Calculated properties

ZnInAsTe in Pmn21, (010) surface by r2SCAN+rVV10 => valence band maximum below the vacuum level 5.19 eV
CeNdAl2O6 in R32 by r2SCAN+U (remark: 4f moments left out; the magnetic order is undecided) => net magnetic moment μ 0.10 μ_B/atom
Y2Bi4S9 in C2/m by r2SCAN+rVV10 => density 5.54 g/cm^3, E_compound − E_competing phases 52 meV/atom, atomisation energy per atom 4.16 eV per atom
NaLiTiCl6 in R-3 by r2SCAN+rVV10 => net magnetic moment μ 0.00 μ_B/atom
Mo20FeSi42 in Immm, H_i center by r2SCAN meta-GGA => interstitial hydrogen binding energy -1.23 eV, relaxation volume Ω_rel of an interstitial hydrogen atom 3.6 Å^3, net cell magnetic moment change ΔM for one added H atom 0.01 μB
titanium monotelluride (TiTe) in P63/mmc by r2SCAN meta-GGA (remark: the magnetic order is undecided) => net magnetic moment μ 0.00 μ_B/atom
Zr2RhB5 in R-3m by r2SCAN meta-GGA => density 6.86 g/cm^3, E_compound − E_competing phases 90 meV/atom, atomisation energy per atom 6.79 eV per atom, density of states at the Fermi level 0.21 per eV per atom
ThCo3 in R-3m by r2SCAN meta-GGA (remark: the magnetic order is undecided) => largest site-resolved magnetic moment 1.55 μB, spontaneous magnetization 0.64 T, magnitude of the spin polarisation of the Fermi-level density of states 34 %, ferromagnetic stabilization energy relative to the lowest competing magnetic order 2 meV per magnetic atom
Lu2NiSb2 in R3m by r2SCAN meta-GGA => shear modulus G 52 GPa, Young's modulus 130 GPa
Pd2Tl2In in P-3m1 by r2SCAN meta-GGA => density 11.37 g/cm^3, E_compound − E_competing phases 52 meV/atom, atomisation energy per atom 3.25 eV per atom, density of states at the Fermi level 0.27 per eV per atom
PbLa7GaAl7O24 (1 -1 0) surface in P1 by r2SCAN meta-GGA => E_surf 1.40 J m-2
NaCuCdSiSe4 in I-4 by r2SCAN+rVV10 => V/N 24.3 Å³ per atom
HgBeTe2 in P-42c by HSE06 hybrid DFT => theoretical min. direct gap 1.58 eV, theoretical band gap in the presence of spin-orbit coupling 1.34 eV
higher manganese silicide Mn4Si7 by HSE06 hybrid DFT => theoretical band gap 0.94 eV; vs observed: band gap = 0.6 eV (from intrinsic conduction above 500 C, compositions MnSi1.73 to MnSi1.75)
Tl2TeO4 in P42/mbc by r2SCAN meta-GGA => net magnetic moment μ 0.00 μ_B/atom
TlSc5S6 in P-3m1 by r2SCAN meta-GGA => V/N 19.9 Å³ per atom
ordered Hg0.8Cd0.2Te in P21 by r2SCAN+rVV10 => enthalpy of formation -0.19 eV per atom
spinel CuNi2S4 (1 1 0) surface by r2SCAN meta-GGA => E_surf 0.71 J m-2
Hf32CuC28S8 in R3m by DFT (PBEsol) => net magnetic moment μ 0.00 μ_B/atom
ScNbFeAl3 in R3m by r2SCAN meta-GGA => net magnetic moment μ 0.63 μ_B/atom
Ta3B4 in Immm by r2SCAN meta-GGA => enthalpy of formation -0.83 eV per atom
SnGeN2 in I-42d by HSE06+D3 => V/N 13.8 Å³ per atom
AlB2-type magnesium diboride (0001) surface in P6/mmm by r2SCAN meta-GGA => E_vac − E_F 3.58 eV
titanium dioxide(B), neutral V_Ti center by r2SCAN meta-GGA => change in net spin moment caused by a single vacancy 2 μB
Rb2Hf5TaN9 (0 1 0) surface in Cm by r2SCAN meta-GGA => E_surf 1.79 J m-2
K2MgSnSe2S2 in P-421m by PBEsol, with faces that a learned potential relaxed and DFT didn't => formation energy of a 5 nm nanoparticle from MLIP-relaxed slabs (no DFT relaxation) -0.928 eV per atom
GaHfSe3 in C2/m by r2SCAN+rVV10 => enthalpy of formation -1.17 eV per atom
CuHfRuNb7O21 in P1 by HSE06 hybrid DFT => theoretical min. direct gap 2.12 eV
RuPd2Al2Pb in P4/mmm by r2SCAN meta-GGA => theoretical band gap 0.00 eV
YTcN2 in Pnma by r2SCAN meta-GGA => net magnetic moment μ 0.00 μ_B/atom
NbMo3Co4Si4 in Cm by r2SCAN meta-GGA => bulk elastic modulus 271 GPa
MnSnO4 in Cmmm by r2SCAN+U => enthalpy of formation -1.85 eV per atom